DFT results

Ir1 N1 Ni3 [Pm-3m] / DFT-r2SCAN (remark: the magnetic order is undecided) / max. atomic moment: 0.08 μ_B / μ_0M_s: 0.05 T / unsigned degree of spin polarisation at EF: 1 % / magnetic energy difference ΔE = E_other − EFM (lowest-energy other order): 0.0 meV per magnetic atom